Computed values

According to DFT-PBEsol, Ta/Mo(110) (single adatom, 3% biaxial tensile strain) (remark: the same calculation in r2SCAN+rVV10 missed its lab check on metal adatoms) has an Ead, free-atom reference (negative for exothermic adsorption) of -7.810 eV.
According to r2SCAN+rVV10, Ag/Cu(100) (single adatom, 3% biaxial tensile strain) (remark: this method missed its lab check on metal adatoms) has an Ead, free-atom reference (negative for exothermic adsorption) of -2.878 eV.
At the RPBE level, O_1 on Ru(10-10) (remark: not checked against measurements; the program warned about an electronic state; the slab's magnetism may be an artefact) shows an Ead, free-atom reference (negative for exothermic adsorption) of -5.300 eV.
According to DFT-PBEsol, a single Si adatom on bare α-Al2O3(0001) (remark: not checked against measurements) has an Ead, free-atom reference (negative for exothermic adsorption) of -2.737 eV.
At the RPBE level, an isolated Co adatom on Al(111) whose top layer contains Cu at a fraction of 1/4 (remark: the same calculation in r2SCAN+rVV10 missed its lab check on metal adatoms; the adatom is metastable, as it's lower once it enters or rearranges the surface; functionals disagree on its spin; the added element's arrangement is assumed) shows an Ead, free-atom reference (negative for exothermic adsorption) of -3.075 eV.
At the r2SCAN+rVV10 level, a single Mn adatom on Pt(111) under 1.5% of biaxial tension (remark: this method missed its lab check on metal adatoms; the slab's magnetism may be an artefact) shows an Ead, free-atom reference (negative for exothermic adsorption) of -4.301 eV.
According to DFT-PBEsol, a Sb adatom on bare GaN(10-10) (remark: not checked against measurements) has an Ead, free-atom reference (negative for exothermic adsorption) of -2.424 eV.
At the r2SCAN+rVV10 level, O_1 on Ir(100) (remark: not checked against measurements) shows an Ead, free-atom reference (negative for exothermic adsorption) of -4.965 eV.
At the DFT-PBEsol level, a single Mn adatom on Ag(110) (remark: the same calculation in r2SCAN+rVV10 missed its lab check on metal adatoms) shows an Ead, free-atom reference (negative for exothermic adsorption) of -2.885 eV.
According to r2SCAN+rVV10, an adsorbed Ag monomer on compressively strained Ta(110) (3%, biaxial) (remark: this method missed its lab check on metal adatoms) has an Ead, free-atom reference (negative for exothermic adsorption) of -3.513 eV.
At the RPBE level, Ti/Rh(111) (single adatom, 1.5% biaxial tensile strain) (remark: the same calculation in r2SCAN+rVV10 missed its lab check on metal adatoms) shows an Ead, free-atom reference (negative for exothermic adsorption) of -5.992 eV.
According to DFT-PBEsol, Re adatom on adsorbate-free, siloxane-terminated α-quartz SiO2(0001), single-adatom limit (remark: the same calculation in r2SCAN+rVV10 missed its lab check on metal adatoms; a lower site may have been missed; the adatom is metastable, as it's lower once it enters or rearranges the surface) has an Ead, free-atom reference (negative for exothermic adsorption) of -0.033 eV.
According to HSE06+D3(BJ)//r2SCAN+rVV10, a single S adatom on monolayer MoTe2 (remark: not checked against measurements) has an Ead, free-atom reference (negative for exothermic adsorption) of -2.219 eV.
At the DFT-PBEsol level, an adsorbed Al monomer on compressively strained Au(111) (1.5%, biaxial) (remark: the same calculation in r2SCAN+rVV10 missed its lab check on metal adatoms) shows an Ead, free-atom reference (negative for exothermic adsorption) of -3.641 eV.
According to r2SCAN+rVV10, Ga_1 on Ni(111) (remark: this method missed its lab check on metal adatoms) has an Ead, free-atom reference (negative for exothermic adsorption) of -3.690 eV.
According to r2SCAN+rVV10, a Fe adatom on bare TaC(100) (remark: this method missed its lab check on metal adatoms) has an Ead, free-atom reference (negative for exothermic adsorption) of -3.173 eV.
At the rev-vdW-DF2 level, a single Au adatom on monolayer WSe2 under 3% of biaxial tension (remark: the same calculation in r2SCAN+rVV10 missed its lab check on metal adatoms) shows an Ead, free-atom reference (negative for exothermic adsorption) of -0.883 eV.
According to r2SCAN+rVV10, an adsorbed Ag monomer on compressively strained Ti(0001) (1.5%, biaxial) (remark: this method missed its lab check on metal adatoms) has an Ead, free-atom reference (negative for exothermic adsorption) of -3.040 eV.
According to HSE06+D3(BJ)//r2SCAN+rVV10, a Zn adatom on bare InAs(110) (remark: the same calculation in r2SCAN+rVV10 missed its lab check on metal adatoms) has an Ead, free-atom reference (negative for exothermic adsorption) of -0.950 eV.
At the RPBE level, Zn_1 on Pd(100) (remark: the same calculation in r2SCAN+rVV10 missed its lab check on metal adatoms; the slab's magnetism may be an artefact) shows an Ead, free-atom reference (negative for exothermic adsorption) of -1.797 eV.
According to rev-vdW-DF2, a single Ag adatom on bare CoSi2(111), ending in a Si-Co-Si trilayer (remark: the same calculation in r2SCAN+rVV10 missed its lab check on metal adatoms) has an Ead, free-atom reference (negative for exothermic adsorption) of -2.941 eV.
At the HSE06+D3(BJ)//r2SCAN+rVV10 level, the Co adatom on single-layer 1T-HfSe2 (remark: the same calculation in r2SCAN+rVV10 missed its lab check on metal adatoms; functionals disagree on its spin) shows an Ead, free-atom reference (negative for exothermic adsorption) of -2.488 eV.
According to rev-vdW-DF2, the Pd adatom on single-layer 1T-ZrS2 (remark: the same calculation in r2SCAN+rVV10 missed its lab check on metal adatoms) has an Ead, free-atom reference (negative for exothermic adsorption) of -3.668 eV.
According to rev-vdW-DF2, a single O adatom on monolayer MoSe2 (remark: not checked against measurements) has an Ead, free-atom reference (negative for exothermic adsorption) of -3.125 eV.
According to r2SCAN+rVV10, Pt_1 on W(100) (remark: this method missed its lab check on metal adatoms; the program warned about an electronic state; the slab's magnetism may be an artefact) has an Ead, free-atom reference (negative for exothermic adsorption) of -7.254 eV.
According to RPBE, a single Al adatom on Zr(0001) (remark: the same calculation in r2SCAN+rVV10 missed its lab check on metal adatoms; the program warned about an electronic state; the slab's magnetism may be an artefact) has an Ead, free-atom reference (negative for exothermic adsorption) of -3.107 eV.
At the r2SCAN+rVV10 level, a single Rh adatom on bare β-Mo2N(001) (remark: this method missed its lab check on metal adatoms; the slab's magnetism may be an artefact) shows an Ead, free-atom reference (negative for exothermic adsorption) of -5.146 eV.
At the r2SCAN+rVV10 level, B_1 on Hf(0001) (remark: not checked against measurements; the slab's magnetism may be an artefact) shows an Ead, free-atom reference (negative for exothermic adsorption) of -5.770 eV.
According to r2SCAN+rVV10, Bi adatom on θ-TaN(0001) with 1 ML NH at the next N sites (remark: this method missed its lab check on metal adatoms; it has partly or wholly broken a bond of the surface; the program warned about an electronic state; the slab's magnetism may be an artefact; an idealized termination) has an Ead, free-atom reference (negative for exothermic adsorption) of -0.760 eV.
According to RPBE, a single In adatom on the adsorbate-free W-terminated WC(0001) face (remark: the same calculation in r2SCAN+rVV10 missed its lab check on metal adatoms) has an Ead, free-atom reference (negative for exothermic adsorption) of -2.294 eV.
According to rev-vdW-DF2, a Mg adatom on bare InP(110) (remark: the same calculation in r2SCAN+rVV10 missed its lab check on metal adatoms; the adatom is metastable, as it's lower once it enters or rearranges the surface) has an Ead, free-atom reference (negative for exothermic adsorption) of -1.489 eV.
At the r2SCAN+rVV10 level, an isolated In adatom on clean m-ZrO2(-111) (remark: this method missed its lab check on metal adatoms) shows an Ead, free-atom reference (negative for exothermic adsorption) of -1.572 eV.